Computed values

We ran r2SCAN+rVV10 on triclinic C<sub>18</sub>H<sub>16</sub>FN (P-1) and found that its average electron effective mass is 7.40 m_e.